Ba2Sr3Ca4 (C2/m), (100) surface, 8.3 Å film by HISS+SOC -> electron work function 2.58 eV
RhIn2(110) surface (Fm-3m), 11.1 Å thin film by HSE06 hybrid DFT (remark: doubtful) -> electron work function 4.22 eV
ZrCoSi(010) surface (P2_1/m), 5.7 Å thin film by HSE06 hybrid DFT -> electron work function 4.27 eV
NiAgCu2Al6(010) surface (Cm), 8.2 Å thin film by DFT-LDA -> electron work function 4.60 eV
BaAu2SnSb(100) surface (I-4m2), 7.1 Å thin film by DFT-LDA -> electron work function 3.83 eV
PtNi3Al6 (P3m1), (11-20) surface, 4.1 Å film by HISS -> electron work function 4.71 eV
AgIn5, (010) film, about 13 Å thick by optB88-vdW -> electron work function 4.29 eV
Sc6ZnAl5 (Cmmm), (010) surface, 7.1 Å film by DFT (PBEsol) -> electron work function 4.13 eV